Calculated properties

DFT-r2SCAN predicts that the (110) cubic antiperovskite Sr3AsN surface has a surface formation energy of 0.62 J m-2.
r²SCAN+rVV10, from the elastic constants predicts that LiGe (I41/a) has a longitudinal elastic wave velocity of the polycrystalline aggregate of 4.63 km/s, a vt (polycrystal) of 2.70 km/s and an elastic Debye temperature of 345 K.
DFT-r2SCAN gives the (01-11) surface of barium strontium niobium oxide Ba3SrNb2O9 (P-3m1, No. 164) (remark: perhaps lowered by a distortion) a surface formation energy of 0.80 J m-2.
DFT-r2SCAN gives the (310) surface of Nb-W compound Nb3W5 (Im-3m, No. 229) a surface formation energy of 3.53 J m-2.
DFT-r2SCAN gives the (001) dipotassium tungstate surface (I4/mmm, No. 139) a surface formation energy of 0.22 J m-2.
r²SCAN+rVV10 predicts that the La-Ru-Ga compound LaRuGa3 (Pm-3m, No. 221) has an elongation of the equilibrium crystal habit of 1, a Wulff shape flatness of 1, a weighted surface energy of the Wulff shape of 1.527 J m-2, a formation energy of a 5 nm nanoparticle of -0.356 eV per atom and a sphericity of the Wulff shape of 0.98.
DFT-r2SCAN predicts that the Hf-Ni-Ga compound Hf6Ni7Ga16 (Fm-3m, No. 225) has an average energy of a set of vacancies of 0.32 eV.
DFT-r2SCAN gives the (112) surface of NiRh3 (I4/mmm) a surface formation energy of 2.13 J m-2.
DFT-r2SCAN gives the (10-10) Ti3C2P surface (P63/mmc, No. 194) a H2 adsorption energy ΔE_ads in the molecular state from r2SCAN of -0.15 eV.
DFT-r2SCAN predicts that the (001) surface of Ba-Ag-Au compound Ba5Ag2Au2 (Cmce, No. 64) has an electron work function of 2.24 eV.
G0W0 with spin-orbit coupling predicts that Ruddlesden-Popper Ba2ZrO4 has a theoretical band gap Eg of 5.19 eV.
r²SCAN+rVV10 predicts that the strontium zirconium oxide Sr3Zr2O7 (Ccce, No. 68) has a mean atomic volume of 14.6 Å³/atom.
the study of doping limits (r²SCAN+rVV10, against HSE06's band edges) predicts that RbInTe2 (I4/mcm) has an n-type Fermi-level pinning position below the conduction band edge of -0.389 eV.
DFT-r2SCAN gives the (100) surface of Bi4Cu4W7O29(SeO3) (P1, No. 1) a surface formation energy of 0.45 J m-2.
DFT-HSE06 predicts that the potassium zinc fluoride K3Zn2F7 (I4/mmm, No. 139) has a theoretical smallest direct gap of 7.82 eV, a density ρ of 3.57 g/cc and an E_hull (compound itself excluded from the hull) of 0 meV/atom.
an optimally tuned hybrid (PBE-based, with a spin-orbit correction) gives powellite (calcium molybdate) a theoretical Eg,dir − Eg,fund (OT hybrid functional) of 0.00 eV.